Mg substituting for Ru in amorphous Ru50Zr50 (site average) was studied in RPBE on r2SCAN geometries (remark: the same calculation in r2SCAN missed its lab check; a learned potential made the glass; some hops end in hardly any well; some hops differ from the host atom's; sites were chosen for an easy hop of the host's atom), where its activation energy of the vacancy hop relative to Ru's own (barrier difference less binding) equals -0.23 eV.